DFT results

GGA-PBEsol gives Ag7InSn2 [C2/m, No. 12] an atomic volume of 18.5 Å3/atom. HSE predicts that BaLaNO [Pca2_1, No. 29] has an atomic volume of 23.6 Å3/atom. r²SCAN predicts that Ca3HfZr2N6 [C2/m, No. 12] has an atomic volume of 13.2 Å3/atom. GGA-PBEsol predicts that MnFeCoPd [P4mm, No. 99] has an atomic volume of 12.1 Å3/atom.